Within HSE06 hybrid DFT, Cu2TiSeTe2 (space group Cmc21) (-1% axial strain in the [010] direction) is found to have a theoretical band gap of 0.00 eV. tin cadmium selenide (SnCdSe2) (space group P4/mmm) (keeping the SnGeSe2 lattice) was studied in DFT-LDA, where its theoretical band gap equals 0.00 eV. Within r2SCAN50, Hg5ZnSe5Te (space group P3) is found to have a theoretical band gap of 2.41 eV. C6H12N2PdS4 (space group P-1) ((100) in-plane biaxial strain of -3%, no out-of-plane cell relaxation) was studied in rVV10, where its theoretical band gap equals 1.89 eV.